RPBE//rev-vdW-DF2 run on NH₃(a) → NH₂(a) + H(a) on RhAl(110)-Al/Rh finished: activation barrier from the adsorbed reactant = 1.21 eV, energy of the transition state relative to the gas-phase reactant = 0.77 eV
rev-vdW-DF2 run on elementary step CH₂C(O)CHC(CH₂)O* → CH₂C(O)CHC(CH)O* + H* on O-covered Rh(111) with 6.0 preadsorbed O atoms per nm², surface cell area 1.01 nm² (remark: this method missed its lab check on clean surfaces' barriers) finished: activation barrier from the adsorbed reactant = 1.30 eV, reverse activation barrier from the separately adsorbed products = 0.31 eV, energy of the transition state less that on the clean surface, both relative to the gas = 0.98 eV
optB88-vdW//rev-vdW-DF2 run on reaction MoCp2(NH)* → MoCp(NH)* + (Cp)* on Mo/N-terminated β-Mo2N(001) (remark: the same calculation in rev-vdW-DF2 missed its lab check; the program warned about an electronic state; the barrier may be far too high, as the path may not begin at the reactant's lowest pose) finished: activation barrier from the adsorbed reactant = 0.65 eV
rev-vdW-DF2 run on the reaction Ti(NH)I* → TiI* + NH* on N/Ti-terminated TiN(100) (remark: this method missed its lab check) finished: activation barrier from the adsorbed reactant = 2.60 eV
optB88-vdW//rev-vdW-DF2 run on loss of one F atom from adsorbed MoOF₂ to the Mo(111) surface, leaving MoOF* and F* (remark: the same calculation in rev-vdW-DF2 missed its lab check) finished: activation barrier from the adsorbed reactant = 0.22 eV
rev-vdW-DF2 run on Ir(CH₂CHCH₂)(CO)₂* → Ir(CH₂CHCH₂)(CO)* + CO* on Si-terminated IrSi(011) (b < a < c) (remark: this method missed its lab check; the barrier may be too low, as DFT didn't follow the whole path) finished: activation barrier from the adsorbed reactant = 0.60 eV
RPBE//rev-vdW-DF2 run on the reaction Si2H6* → SiH3SiH2* + H* on Si-terminated C54-TiSi2(111) precovered with 10.3 Cl per nm², 1.36 nm² cell (remark: the surface itself rearranges; the layer rearranges into a lower form than its reference; an adsorbed state may be short-lived; it may split as it lands; the layer has a lower arrangement that the search missed; the barrier may be too high, as the path starts above the reactants' lowest state; counts from the reactant's rearranged layer; the top may be too high, as its layer is in a higher form than the reactant's; may include a further rebuilding of the surface; the reactant is unbound in this method, so this means little) finished: activation barrier from the adsorbed reactant = 2.39 eV
r²SCAN+rVV10//rev-vdW-DF2 run on cyclo[CH(O)CH₂CH₂CHCHCH₂CH₂CH]* + * → cyclo[CCH₂CH₂CH(O)CHCH₂CH₂CH]* + H* over Ru(0001) (remark: the same calculation in rev-vdW-DF2 missed its lab check) finished: activation barrier from the adsorbed reactant = 0.14 eV